Simulation summary

With HSE06 ΔSCF on r2SCAN+rVV10 geometries, we obtain for a C atom (bonded to H, 2 C and Co; one of 5 alike) of intact adsorbed CoCp(CO)2 on bare α-Al2O3(0001) (coverage 0.73 per nm²) (remark: not checked against measurements) a core-level C 1s binding-energy shift (relative to C bonded to H, 2 C and Co in gaseous CoCp(CO)2) of -0.11 eV. With RPBE ΔSCF on r2SCAN+rVV10 geometries, we obtain for a C atom (bonded to H, 2 C and Ru, and to Mo of the surface; C-C 1.42 to 1.51 Å, C-Ru 2.23 Å, C-surface Mo 2.19 Å) of intact adsorbed (benzene)(1,3-cyclohexadiene)ruthenium on clean (110) surface of molybdenum (at a coverage of 0.89/nm²) (remark: not checked against measurements; partly dissociated, with a bond stretched by over 18%) a core-level C 1s binding-energy shift (relative to C bonded to H, 2 C and Ru in gaseous Ru(C6H6)(chd), 1.42, 1.43 and 2.13 Å from its heavy neighbours, after adding the adsorbate-free surface's work function) of -0.38 eV. Calculations on a C atom (bonded to H and 2 C, and to 2 W of the surface; C-C 1.44 to 1.45 Å, C-surface W 2.56 to 2.57 Å) of intact adsorbed PhSH on clean (110) surface of tungsten (at a coverage of 0.88/nm²) with r2SCAN ΔSCF on r2SCAN+rVV10 geometries (remark: not checked against measurements; at best metastable, as a reacted form is lower) yield a core-level C 1s binding-energy shift (relative to C bonded to H and 2 C in gaseous PhSH, 1.39 and 1.39 Å from its heavy neighbours, after adding the adsorbate-free surface's work function) of -0.75 eV, an initial-state part of the C 1s shift (relative to C bonded to H and 2 C in gaseous PhSH, 1.39 and 1.39 Å from its heavy neighbours, after adding the adsorbate-free surface's work function) of 1.96 eV and a final-state (screening) part of the C 1s shift (relative to C bonded to H and 2 C in gaseous PhSH, 1.39 and 1.39 Å from its heavy neighbours, after adding the adsorbate-free surface's work function) of -2.71 eV. With PBEsol ΔSCF on r2SCAN+rVV10 geometries, we obtain for a C atom (in CH3O; bonded to 3 H and O) of reacted MeOH (split into CH3O (on Hf) and H (on O)) on bare monoclinic HfO2(001) (coverage 0.95 per nm²) (remark: not checked against measurements; the surface is metastable, as it has a lower form; other products may be lower) a C 1s XPS chemical shift from C bound to 3 H and one O in gaseous methanol of -0.76 eV. Calculations on a C atom (bonded to H and 2 C; one of 3 alike) of intact adsorbed MgCp2 on (101) surface of α-cristobalite SiO2 with a single-silanol density of 4.9 nm⁻² (at a coverage of 0.61/nm²) with r2SCAN ΔSCF on r2SCAN+rVV10 geometries (remark: not checked against measurements; partly dissociated, with a bond stretched by over 18%) yield a C 1s binding energy shift relative to C bonded to H, 2 C and Mg in gas-phase MgCp2 of -0.81 eV, an initial-state part of the C 1s shift (relative to C bonded to H, 2 C and Mg in gaseous MgCp2) of -0.08 eV and a final-state (screening) part of the C 1s shift (relative to C bonded to H, 2 C and Mg in gaseous MgCp2) of -0.73 eV. With RPBE ΔSCF on r2SCAN+rVV10 geometries, we obtain for a C atom (bonded to 2 H, C and Al; one of 2 alike) of intact adsorbed AlEt3 on NiSi(010) (clean surface, Pnma indexing, b = shortest axis) (at a coverage of 0.89/nm²) (remark: not checked against measurements; the thin slab distorts; the surface is metastable, as it has a lower form; at best metastable, as a reacted form is lower) a core-level C 1s binding-energy shift (relative to C bonded to 2 H, C and Al in gaseous AlEt3, after adding the adsorbate-free surface's work function) of -1.67 eV. With PBEsol ΔSCF on r2SCAN geometries, we obtain for tantalum replacing silicon in 4H-carborundum (P63mc, no. 186) (4H polytype, charge +1, on the Si site with 4 C at 1.88 to 1.89 Å, atom: C with 3 Si at 1.88 to 1.89 Å and 1 Ta at 2.02 Å, 2.0 Å from the defect) (remark: such values missed their lab check) a C 1s core-level shift relative to the same site in the perfect crystal of 0.29 eV and a ΔEB(C 1s) relative to the perfect-crystal C site average of 0.27 eV. Calculations on a C atom (in C2H5; bonded to 2 H and C, and to O of the surface) of reacted AlEt3 (split into C4H10Al (on Ir and O) and C2H5 (on O)) on Ir(111)-(2×2)-O (θ = 1/4, fcc sites) (at a coverage of 0.98/nm²) with PBEsol ΔSCF on r2SCAN+rVV10 geometries (remark: not checked against measurements; other products may be lower) yield a core-level C 1s binding-energy shift (relative to C bonded to 2 H, C and Al in gaseous AlEt3, after adding the adsorbate-free surface's work function) of 2.07 eV.